Calculated properties

Crystal  Symmetry  Case  Theory  Remark  Result
In2Ge  No. 225  -  GGA-PBEsol  -  mean magnitude of the group velocity on the Fermi surface 9.051 10⁵ m/s
RuPtRhAl  F-43m  on the lattice of RuPtNiAl  HSE06  -  mean magnitude of the group velocity on the Fermi surface 2.847 10⁵ m/s
WCo2Ni  No. 123  -  vdW-DF-C09  -  mean magnitude of the group velocity on the Fermi surface 2.389 10⁵ m/s
MgAg2Zn  P4/mmm  -  rMGGAC  doubtful  mean magnitude of the group velocity on the Fermi surface 12.58 10⁵ m/s
GaS  P63/mmc  started as NiAs type  GGA-PBEsol  -  mean magnitude of the group velocity on the Fermi surface 7.490 10⁵ m/s
NiAs-type ScTe  P63/mmc  -1% biaxial strain in the (10-10) plane  GGA-PBEsol  doubtful  mean magnitude of the group velocity on the Fermi surface 3.144 10⁵ m/s
AgPd2Zn  No. 225  -  LDA  doubtful  mean magnitude of the group velocity on the Fermi surface 9.307 10⁵ m/s
NbAu2  P6/mmm  +3% biaxial strain in the (0001) plane, other dimensions held  r²SCAN  doubtful  mean magnitude of the group velocity on the Fermi surface 5.602 10⁵ m/s
In2Pb  No. 225  -  rSCAN  -  mean magnitude of the group velocity on the Fermi surface 7.626 10⁵ m/s
SrPdAs  No. 187  -  GGA-PBEsol  -  mean magnitude of the group velocity on the Fermi surface 5.651 10⁵ m/s; shear modulus (VRH average) 32.59 GPa; Young's modulus (Voigt–Reuss–Hill average) 84.97 GPa; single-crystal elastic constant C11 149.4 GPa; single-crystal elastic constant C12 81.86 GPa; single-crystal elastic constant C13 38.88 GPa
ScRhPtSn  No. 119  -  GGA-PBEsol  -  mean magnitude of the group velocity on the Fermi surface 3.016 10⁵ m/s
AuAgIn2  P3m1  at 4 GPa  WC  doubtful  mean magnitude of the group velocity on the Fermi surface 9.513 10⁵ m/s
Ba2IrAu  R3m  -1.2% biaxial strain in the (0001) plane  r²SCAN  -  mean magnitude of the group velocity on the Fermi surface 2.356 10⁵ m/s; E_strain 3.811 meV/atom; half-trace of the in-plane stress tensor (compression negative) -1.203 GPa
InBi  No. 123  at 2 GPa  LDA  doubtful  mean magnitude of the group velocity on the Fermi surface 8.620 10⁵ m/s
MgZnGa  No. 107  -  HSE06  doubtful  mean magnitude of the group velocity on the Fermi surface 14.03 10⁵ m/s
MgInSnSb  No. 99  on the lattice of MgInSnBi  r²SCAN  -  mean magnitude of the group velocity on the Fermi surface 9.558 10⁵ m/s
TaRu  No. 63  on the lattice of TaCu  r²SCAN  doubtful  mean magnitude of the group velocity on the Fermi surface 3.634 10⁵ m/s
CdBiSeS  No. 160  -  TPSS  doubtful  mean magnitude of the group velocity on the Fermi surface 5.903 10⁵ m/s
PdTe  P63mc  -  LDA  doubtful  mean magnitude of the group velocity on the Fermi surface 5.237 10⁵ m/s
S  No. 221  at 1.5 GPa  rSCAN  doubtful  mean magnitude of the group velocity on the Fermi surface 15.44 10⁵ m/s
CrSe  No. 194  -  MS0  doubtful  mean magnitude of the group velocity on the Fermi surface 3.488 10⁵ m/s
L12 Cu3Ag  Pm-3m  -  optB86b-vdW  doubtful  mean magnitude of the group velocity on the Fermi surface 8.589 10⁵ m/s
NiAs-type TiS  -  at 3 GPa  TASK  -  mean magnitude of the group velocity on the Fermi surface 2.809 10⁵ m/s
Eu2PBr  No. 166  +2% uniaxial strain along [11-20]  r²SCAN  -  mean magnitude of the group velocity on the Fermi surface 0.483 10⁵ m/s; spin polarization P close to the Fermi level 96.92 %; highest spin moment of any atom 6.522 μ_B
B2 IrAl  No. 221  +3% uniaxial strain along [110]  SCAN  -  mean magnitude of the group velocity on the Fermi surface 3.593 10⁵ m/s; E_strain 12.63 meV/atom; uniaxial tensile stress (negative in compression) 10.80 GPa
HfZr2Cu  No. 123  -  HSE06  doubtful  mean magnitude of the group velocity on the Fermi surface 3.669 10⁵ m/s
MgAu2Al  No. 225  -  TM  doubtful  mean magnitude of the group velocity on the Fermi surface 13.19 10⁵ m/s
Ni2CuGa  P4/mmm  on the lattice of Ni2CuSn  GGA-PBEsol  doubtful  mean magnitude of the group velocity on the Fermi surface 3.027 10⁵ m/s
B2 MnPd  No. 221  -3% biaxial strain in the (111) plane, other dimensions held  MS1  not the ground state; doubtful  mean magnitude of the group velocity on the Fermi surface 5.613 10⁵ m/s
Cu3Au-type TiPt3  -  +1% uniaxial strain along [001]  GGA-PBEsol  -  mean magnitude of the group velocity on the Fermi surface 2.462 10⁵ m/s; E_strain 1.058 meV/atom; uniaxial tensile stress (negative in compression) 2.421 GPa
YGa3  No. 221  -3% biaxial strain in the (001) plane  LDA  doubtful  mean magnitude of the group velocity on the Fermi surface 7.112 10⁵ m/s
BaSn  No. 63  -  TPSS  -  mean magnitude of the group velocity on the Fermi surface 3.253 10⁵ m/s